r2SCAN-D4//ωB97X-D3(BJ) run on reaction HfI4(g) + SiHCl3(g) → Hf(SiCl3)I3(g) + HI(g) (remark: not checked against measurements) finished: enthalpy barrier at 298 K with respect to the free reactants on the singlet potential energy surface = 179.1 kJ mol⁻¹
PW6B95-D3(BJ)//ωB97X-D3(BJ) run on gas-phase silylation Cu(P(CH3)3)(acac) + Si2H6 → Cu(P(CH3)3)(SiH3) + SiH3OC(CH3)(CHC(CH3)(O)), acac: acetylacetonate (remark: not checked against measurements) finished: enthalpy barrier at 298 K with respect to the free reactants on the singlet potential energy surface = 55.2 kJ mol⁻¹
PBE0-D3(BJ)//ωB97X-D3(BJ) run on bimolecular gas-phase exchange GeCl2(CH3)2 + Al(CH3)3 → GeCl(CH3)3 + Al(CH3)2Cl (remark: not checked against measurements) finished: enthalpy barrier at 298 K with respect to the free reactants on the singlet potential energy surface = 52.5 kJ mol⁻¹
r2SCAN-D4//ωB97X-D3(BJ) run on gas-phase abstraction Co(EtCp)2 + CH3 → Co(cyclo[C(CHCH3)CHCHCHCH])(EtCp) + CH4 (remark: the same calculation in ωB97M-V missed its lab check on activation energies) finished: enthalpy of activation at 298 K (triplet pathway, from separated reactants) = 10.3 kJ mol⁻¹
PW6B95-D3(BJ)//ωB97X-D3(BJ) run on gas-phase abstraction Rh(C2H4)2(acac) + NH2 → Rh(CH3C(O)CHC(CH2)O)(C2H4)2 + NH3, acac: acetylacetonate (remark: the same calculation in ωB97M-V missed its lab check on activation energies) finished: Δ‡H at 298 K (doublet PES, referenced to separated reactants) = 18.3 kJ mol⁻¹
ωB97M-V//ωB97X-D3(BJ) run on homogeneous gas-phase protolytic reaction between GeCl2F2 and HF producing GeClF3 and HCl (remark: this method missed its lab check on activation energies) finished: enthalpy barrier at 298 K with respect to the free reactants on the singlet potential energy surface = 91.5 kJ mol⁻¹
PBE0-D3(BJ)//ωB97X-D3(BJ) run on the gas-phase oxidative addition IrH(PF3)3 + NH3 → IrH2(NH2)(PF3)3 (remark: the same calculation in ωB97M-V missed its lab check on activation energies; a lower saddle may exist; strong spin-orbit coupling is left out) finished: enthalpy of activation at 298 K (triplet pathway, from separated reactants) = 287.6 kJ mol⁻¹
CCSD(T)//ωB97X-D3(BJ) run on homogeneous gas-phase protolytic reaction between SiHBr3 and H2 producing SiH2Br2 and HBr (remark: the same calculation in ωB97M-V missed its lab check on activation energies; its basis overbinds saddles with such heavy atoms, so the barrier is probably too low) finished: enthalpy barrier at 298 K with respect to the free reactants on the singlet potential energy surface = 232.2 kJ mol⁻¹
r2SCAN-D4//ωB97X-D3(BJ) run on gas-phase abstraction Ru(CH3)Cp(CO)2 + CH3 → Ru(CH2)Cp(CO)2 + CH4 (remark: the same calculation in ωB97M-V missed its lab check on activation energies) finished: Δ‡H at 298 K (doublet PES, referenced to separated reactants) = 30.1 kJ mol⁻¹
PBE0-D3(BJ)//ωB97X-D3(BJ) run on bimolecular gas-phase exchange SnCl4 + SiH(CH3)3 → SnHCl3 + SiCl(CH3)3 (remark: not checked against measurements) finished: enthalpy barrier at 298 K with respect to the free reactants on the singlet potential energy surface = 97.5 kJ mol⁻¹
r2SCAN-D4//ωB97X-D3(BJ) run on homogeneous gas-phase protolytic reaction between Ta(CH3)Cl4 and HCl producing TaCl5 and CH4 (remark: the same calculation in ωB97M-V missed its lab check on activation energies) finished: enthalpy barrier at 298 K with respect to the free reactants on the singlet potential energy surface = 13.7 kJ mol⁻¹
CCSD(T)//ωB97X-D3(BJ) (ωB97X-V for some structures) run on bimolecular gas-phase exchange MoHCl4 + SiH4 → MoH2Cl3 + SiH3Cl (remark: not checked against measurements; its basis overbinds saddles with such heavy atoms, so the barrier is probably too low) finished: Δ‡H at 298 K (doublet PES, referenced to separated reactants) = 39.3 kJ mol⁻¹
CCSD(T)//ωB97X-D3(BJ) run on abstraction reaction WO2Cl2 + GeH3 → WO2Cl + GeH3Cl in the gas phase (remark: the same calculation in ωB97M-V missed its lab check on activation energies; the saddle lies below the separated products; strong spin-orbit coupling is left out; its basis overbinds saddles with such heavy atoms, so the barrier is probably too low) finished: Δ‡H at 298 K (doublet PES, referenced to separated reactants) = 17.5 kJ mol⁻¹
PW6B95-D3(BJ)//ωB97X-D3(BJ) run on the gas-phase protolysis MnCp2 + HBr → MnCpBr + CpH (remark: the same calculation in ωB97M-V missed its lab check on activation energies; a ground state's spin is unsure) finished: activation enthalpy at 298 K (from separated reactants, sextet path) = 5.7 kJ/mol
ωB97M-V//ωB97X-D3(BJ) run on homogeneous gas-phase protolytic reaction between NbClF4 and HCl producing NbCl2F3 and HF (remark: this method missed its lab check on activation energies; the saddle lies below the separated products) finished: enthalpy barrier at 298 K with respect to the free reactants on the singlet potential energy surface = 26.1 kJ mol⁻¹
ωB97M-V//ωB97X-D3(BJ) run on homogeneous gas-phase protolytic reaction between TiBr4 and PH3 producing Ti(PH2)Br3 and HBr (remark: this method missed its lab check on activation energies) finished: enthalpy barrier at 298 K with respect to the free reactants on the singlet potential energy surface = 150.9 kJ mol⁻¹